Compound & Space group & Case & Method & Remark & Average Fermi velocity [×10⁵ m/s] \\
\hline
BaAs$_{3}$ & No. 12 & r2SCAN structure, axes c < b < a & PBEsol & without dispersion, so weakly bound layers or chains may lie too far apart; it has a gap, or nearly one, in some functional, so may be no metal & 4.71 \\
Al$_{3}$La$_{2}$Ge$_{4}$ & No. 64 & r2SCAN structure, axes a < c < b & PBEsol & - & 5.62 \\
AlAuY & No. 62 & r2SCAN structure, axes b < a < c & r2SCAN + spin-orbit coupling & - & 4.37 \\
Pb$_{3}$Ca$_{5}$ & No. 193 & r2SCAN structure & HSE06 & - & 3.23 \\
Cu$_{4}$Na$_{3}$S$_{4}$ & No. 55 & r2SCAN structure, axes c < a < b & LAK & - & 3.52 \\
Sn$_{4}$Ir$_{4}$Sr$_{3}$ & No. 217 & r2SCAN structure & r2SCAN + spin-orbit coupling & - & 2.46 \\
CuLaSb$_{2}$ & No. 129 & r2SCAN structure & r²SCAN & without dispersion, so weakly bound layers or chains may lie too far apart & 9.79 \\
cubic Laves phase Ni$_{2}$Sc & - & r2SCAN structure & PBEsol & - & 3.18 \\
Ni$_{2}$Hf$_{3}$Si$_{3}$ & No. 63 & r2SCAN structure, axes a < b < c & HSE06 & - & 5.20 \\
TiPdGe & Pnma & r2SCAN structure, axes b < a < c & r2SCAN + spin-orbit coupling & its Fermi surface is small, so slight doping could change this greatly & 2.13 \\
L12 SnPd$_{3}$ & - & r2SCAN structure & HSE06 & - & 6.05 \\
Zr5Sn3 & P63/mcm & r2SCAN structure & PBEsol & - & 3.32 \\
RhYSi & No. 62 & r2SCAN structure, axes b < a < c & r²SCAN & - & 3.98 \\
Al$_{3}$NiY$_{3}$Ge$_{2}$ & No. 189 & r2SCAN structure & r²SCAN & - & 4.53 \\
C15 TaV2 & Fd-3m & r2SCAN structure & r²SCAN & - & 2.06 \\
Nb3B3C & Cmcm & r2SCAN structure, axes c < a < b & LAK & - & 5.84 \\
Hf5CuSb3 & P63/mcm & r2SCAN structure & r2SCAN + spin-orbit coupling & - & 3.91 \\
Al$_{9}$Rh$_{2}$ & No. 14 & r2SCAN structure, axes a < b < c & LAK & - & 6.42 \\
rocksalt titanium(III) nitride & - & r2SCAN structure & PBEsol & - & 7.45 \\
Ba3CrN3 & P63/m & r2SCAN structure & PBEsol & the structure isn't fully relaxed & 2.98 \\
Mo$_{6}$AgTe$_{6}$ & No. 12 & r2SCAN structure, axes b < c < a & r2SCAN + spin-orbit coupling & without dispersion, so weakly bound layers or chains may lie too far apart & 2.35 \\
Y3Ni4B4C3 & I4/mmm & r2SCAN structure & r2SCAN + spin-orbit coupling & - & 4.19 \\
lanthanum hexaboride & No. 221 & r2SCAN structure & r2SCAN + spin-orbit coupling & - & 10.4 \\
Sn$_{2}$Cu$_{2}$Sr & No. 12 & r2SCAN structure, axes b < c < a & LAK & - & 7.94 \\